Calculated properties

Within the study of a defect in DD-RSH-CAM (with r2SCAN's lattice and size correction), Cr on Si's site in 6H-SiC (space group P63mc) is found to have a defect's acceptor level by DD-RSH-CAM, above the valence-band top of 2.27 eV and a defect's deepest level by DD-RSH-CAM, from the nearer band edge of 0.87 eV.
Interstitial H in 4H-ZnS (space group P63mc) was studied in the study of a defect in DD-RSH-CAM (with r2SCAN's lattice and size correction), where its defect's acceptor level by DD-RSH-CAM, above the valence-band top equals 2.75 eV, its defect's deepest level by DD-RSH-CAM, from the nearer band edge equals 1.38 eV, its interstitial hydrogen's donor level below the conduction-band bottom, by DD-RSH-CAM equals 1.38 eV and its formation energy of interstitial H⁺ at the valence-band top, from H2 gas, by DD-RSH-CAM equals -0.07 eV.